formula  symmetry  theory  result
Al2PAsO8  Cmmm  PBEsol  volume per atom 8.6 Å^3/atom
ZnAuZr2  P4mm  AM05  formation enthalpy -0.36 eV/atom